{"formula": "FePdScZr", "sg": "I4/mmm, #139", "xc": "DFT-PBEsol", "alloy formation enthalpy from the P4/mmm parent compounds Zr₂FePd and Sc₂FePd [meV atom⁻¹]": -15.20, "Voigt-Reuss-Hill Poisson ratio ν_VRH": 0.366, "isotropic aggregate VP [km/s]": 5.126, "shear sound speed (polycrystalline) [km/s]": 2.357, "Debye temperature (elastic) [K]": 312.0}